Computed values

Task: estimate the AM05 result for Ti5HfN6 [P-3m1] (remark: doubtful: it includes the strain energy of another functional's geometry).
Answer: formation enthalpy -2.04 eV/atom

Task: estimate the r2SCAN result for YAgSe₂ [P-42₁m].
Answer: hole conductivity effective mass (directional harmonic mean) 0.559 m₀

Q: What does SevenNet-0 (machine-learned potential) give for In2Ga2As3Sb [P3m1] (at 0.5 GPa)?
A: The atomic volume is 28.0 Å³/atom.

Q: What does r2SCAN give for Cr2TiNbHf2N6 [C2]?
A: The magnetic moment per atom is 0.38 Bohr magnetons per atom.

Q: What does r2SCAN give for ZrTi5N6 [P4/mmm]?
A: The phonon resistivity ρph perpendicular to c at T = 300 K is 22.14 micro-ohm cm, the ρc (phonon-limited, 300 K) is 48.88 micro-ohm cm, the electron-phonon interaction constant lambda is 0.837 and the electronic mean free path at T = 300 K is 3.022 nm.

Q: What does r2SCAN give for AuCu₃ [Pmmm]?
A: The formation enthalpy is -0.02 eV/atom.
In the lab, AuCu3 (phase not stated) shows a formation enthalpy of -6.84 kcal/mol (298.15 K).

Task: estimate the r2SCAN result for ZnTiF₆ [C2/m].
Answer: atomic volume 13.6 Å³/atom

Q: What does PBEsol give for Ti₂W₃S₄Se₆ [P3m1]?
A: The density of states within about 0.4 eV of the Fermi energy is 0.439 states/eV per atom.

Task: estimate the HSE06 result for Mg6IrPd2 [P-3m1].
Answer: density of states within about 0.2 eV of the Fermi energy 0.310 states/eV per atom

Q: What does HSE06 give for Zr2InN [P63/mmc]?
A: The density of states within about 0.2 eV of the Fermi energy is 0.333 states/eV per atom.

Task: estimate the r2SCAN+rVV10 result for Ti₅Cu₃ [P4/mmm].
Answer: atomic volume 14.8 Å³/atom

Task: estimate the HSE06 result for NbN [Pm-3m] (on the lattice of NbO) (remark: without LO-TO splitting).
Answer: top zone-centre optical mode 550 cm^-1